When Zr dopant on the Hf site at the 180° (100) domain wall in orthorhombic Pca2_1 HfO2 (with the tetragonal pattern reversed and the polar layers in register, charge 0, defect at (0, 0, 0) of the non-polar parent's cell, one defect per 51 Å² of wall) is calculated with r2SCAN+rVV10, the minimum bond length at Zr in the minimum-energy configuration at the domain wall is 2.03 Å, the net Bader charge of Zr at its preferred position at the wall is 2.68 e, the minimum Zr bond length in the lower-energy domain is 2.03 Å and the Bader partial charge of the zirconium atom in its preferred domain is 2.69 e.